At the GGA-PBE level, Na2Pt (#140) shows a formation enthalpy of -0.17 eV per atom.
At the r²SCAN level, Li2BaCaI6 (Amm2) shows a formation enthalpy of -1.70 eV per atom.
According to r²SCAN, LaCuSb2 (#129) (no spin) has a formation enthalpy of -0.83 eV per atom.
According to r²SCAN, ReCoSi (Ama2) has a formation enthalpy of -0.26 eV per atom.
According to r2SCAN+U, Li3V2O5 (#12) has a formation enthalpy of -2.46 eV per atom.
At the r²SCAN level, CrRe3Co2B3 (Amm2) (no spin) shows a formation enthalpy of -0.15 eV per atom.
At the r²SCAN level, Ba2ZrTeO6 (#148) shows a formation enthalpy of -2.70 eV per atom.
According to r2SCAN+rVV10, Ba3BeSe4 (#217) has a formation enthalpy of -1.83 eV per atom.
At the r2SCANh level, Ca3BN3 (#123) shows a formation enthalpy of -1.25 eV per atom.
According to r²SCAN, AgHgAuS2 (#4) has a formation enthalpy of -0.15 eV per atom.
At the r²SCAN level, HgNiMn2Se4 (#31) shows a formation enthalpy of -0.57 eV per atom.
According to r²SCAN, ScZrBi (I4/mmm) has a formation enthalpy of -0.57 eV per atom.
At the GGA-PBE level, GdSc2O4 (#63) shows a formation enthalpy of -3.33 eV per atom.
At the GGA-PBE level, CsAuSe (Cmcm) shows a formation enthalpy of -0.79 eV per atom.
According to r²SCAN, WBO4 (#141) has a formation enthalpy of -2.26 eV per atom.
At the r²SCAN level, Pb(BF4)F (#129) shows a formation enthalpy of -2.83 eV per atom.
At the HSE level, Na2PdH3 (#71) (no spin) shows a formation enthalpy of -0.30 eV per atom.
According to r²SCAN, LuScCu2Si2 (#187) has a formation enthalpy of -0.66 eV per atom.
According to r2SCAN+D4, S2O3Cl4 (#2) has a formation enthalpy of -0.67 eV per atom.
According to r²SCAN, CsLaCdTe3 (#160) has a formation enthalpy of -1.34 eV per atom.
At the GGA-PBE level, RbTaF6 (#182) shows a formation enthalpy of -3.28 eV per atom.
At the r2SCAN+rVV10 level, CsTl3(CO3)Cl2 (#6) shows a formation enthalpy of -1.41 eV per atom.
At the r²SCAN level, VIrB (#62) shows a formation enthalpy of -0.53 eV per atom.
At the r2SCAN+rVV10 level, KMn2SbTe (#107) shows a formation enthalpy of -0.63 eV per atom.
According to r2SCAN0, ZnAlF5 (#71) has a formation enthalpy of -3.42 eV per atom.
According to r2SCAN+rVV10, NaLuSi2O4(OH)4 (#4) has a formation enthalpy of -2.38 eV per atom.
According to r²SCAN, Ta2ZnB2 (#139) (no spin) has a formation enthalpy of 0.28 eV per atom.
According to GGA-PBE, LiSrBi (#62) has a formation enthalpy of -0.85 eV per atom.
At the GGA-PBE level, Os2B3 (#194) shows a formation enthalpy of -0.25 eV per atom.
At the r²SCAN level, TmRh3Si2 (#74) shows a formation enthalpy of -1.12 eV per atom.
According to rev-vdW-DF2, GeCH3F3 (R3m) has a formation enthalpy of -1.27 eV per atom.
At the r²SCAN level, Cs2NaPd3Tl4 (R3m) shows a formation enthalpy of -0.20 eV per atom.